DFT-PBEsol run on (101)-oriented alpha-cristobalite SiO2 with 4.9 Q3 Si-OH surface sites per nm², band of the Si-O stretch of OH bonded to Si (mixed with the bend of OH bonded to Si; motion of the slab's own bonds; one mode per cell) at the reacting site before the step Hf-O-H* + Ti(OMe)4 → Hf-O-Ti(OMe)3* + MeOH (earlier: HfCl4 binds at O-H and loses Cl as HCl, then H2O replaces the grafted group's Cl with OH, releasing HCl (three times)), 1.6 nm² cell (remark: not checked against measurements) finished: infrared intensity per cell for polarization perpendicular to the surface = 35 km/mol